Computed values

r²SCAN+rVV10 predicts that the (0001) surface of AgSbTe in P-3m1 has a surface energy of 0.2 J m-2. r²SCAN predicts that the (10-11) surface of Ti2SiC in P63/mmc has a surface energy of 2.3 J m-2. PBEsol predicts that AlCo₅Si₂(1 1 4) surface in Immm has a surface energy of 2.1 J m-2. r²SCAN gives cubic H₆K₂Si(3 3 1) surface in Fm-3m a surface energy of 0.2 J m-2. r²SCAN+U gives GeLa₂MgO₆(11-20) surface in R3 a surface energy of 1.2 J m-2. r²SCAN gives Ba₄FMn₂O₁₁SbTa(0 1 1) surface in Cmc2₁ (remark: may be polar) a surface energy of 1.0 J m-2. r²SCAN predicts that Ga₃Mn₂(0 0 1) surface in I4/mmm has a surface energy of 0.8 J m-2. PBEsol predicts that Co₃Si(1 1 0) surface in Cmcm has a surface energy of 2.5 J m-2.